DFT results

## surface step AlH₃(N(CH₃)₃)* → H* + AlH₂(N(CH₃)₃)* on Cl-precovered Mo(110) (8.0 Cl per nm²), 1.12 nm² surface supercell
optB88-vdW//rev-vdW-DF2 results
remark: the same calculation in rev-vdW-DF2 missed its lab check on clean surfaces' barriers; the layer rearranges into a higher form than its reference, and a lower one may exist; it may split as it lands; the barrier may be too high, as the path starts above the reactants' lowest state; the saddle has no imaginary mode on a rigid slab
activation barrier relative to the adsorbed reactant: 0.50 eV

## conversion of Ru(acac)2(CO)₂* to co-adsorbed Ru(acac)(CO)₂* and acac* on Ru(0001) covered beforehand with 13.2 Al per nm², 1.59 nm² cell, acac: acetylacetonate
RPBE//rev-vdW-DF2 results
remark: the surface itself rearranges; the search may have missed a lower arrangement of the layer
activation barrier relative to the adsorbed reactant: 0.88 eV
apparent activation energy relative to the gas-phase reactant: 0.85 eV

## reaction Ir(hfac)(CO)2* → Ir(hfac)(CO)* + CO* on Ir(211) precovered with 7.7 CO per nm², 1.82 nm² cell, hfac: hexafluoroacetylacetonate
RPBE//rev-vdW-DF2 results
remark: it may split as it lands; the reactant is unbound in this method, so this means little
activation barrier relative to the adsorbed reactant: 0.25 eV

## the reaction Rh(C2H4)2(acac)* → Rh(C2H4)2* + acac* on Rh(211) precovered with 11.2 B per nm², 1.78 nm² cell, acac: acetylacetonate
optB88-vdW//rev-vdW-DF2 results
remark: the same calculation in rev-vdW-DF2 missed its lab check on clean surfaces' barriers
activation barrier relative to the adsorbed reactant: 0.44 eV

## reaction SiH3CH3* → CH3* + SiH3* on Si-terminated CoSi2(111) precovered with 2.7 Me-amd per nm², 1.49 nm² cell, Me-amd: N,N'-dimethylacetamidinate
optB88-vdW//rev-vdW-DF2 results
remark: the same calculation in rev-vdW-DF2 missed its lab check on clean surfaces' barriers; the layer rearranges into a lower form than its reference; the layer has a lower arrangement that the search missed; counts from the reactant's rearranged layer; the top may be too high, as its layer is in a higher form than the reactant's; the barrier may be too low, as DFT didn't follow the whole path
activation barrier relative to the adsorbed reactant: 2.24 eV

## reaction Ru(tmm)(CO)3* → Ru(CH2C(CH)CH2)(CO)3* + H* on Al-terminated RuAl(100) precovered with 6.2 CH3 per nm², 1.61 nm² cell, tmm: trimethylenemethane
RPBE//rev-vdW-DF2 results
remark: the barrier may be too high, as the path starts above the reactants' lowest state; the barrier may be too low, as DFT didn't follow the whole path; the reactant is unbound in this method, so this means little
activation barrier relative to the adsorbed reactant: 2.58 eV